Simulation summary

Compound, Symmetry, Theory, Density [g/cm³], Energy above competing phases [meV/atom], Cohesive energy [eV/atom], States at Fermi level [per eV per atom]
Ni3Ga, "Pm-3m, no. 221", PBE, 8.86, -21, 4.51, 0.82